MgZn6Te7 (space group R3m) | Hartree-Fock (remark: doubtful: the k-mesh, or the interpolation on it, may be too coarse) | computed bandgap energy: 8.26 eV
KYbBr3 (space group Pm-3m), +1.5% biaxial strain in the (111) plane | r²SCAN | mean atomic volume: 35.5 Å³/atom
PdIn (space group Cmcm) | PET-MAD-S 1.6 (machine-learned potential) | mean atomic volume: 20.2 Å³/atom
Sr2CaNSb (space group Imma) | r²SCAN | formation energy: -1.18 eV/atom